First-principles data

compound; symmetry; system; method; remark; formation energy from the elements [eV/atom]
BiNa₆P; P6̄m2; superlattice, 1/1 stacking; r2SCAN+D3(BJ); doubtful: it includes the strain energy of another functional's geometry; -0.48